First-principles data

Crystal & Symmetry & Theory & Field gradient Vzz (C) [×10²¹ V/m²] & Field gradient's asymmetry (C) \\
\hline
V$_4$AgGaC$_2$ & P$\bar{6}$m2, no. 187 & DFT-r2SCAN & 0.10 & 0.00 \\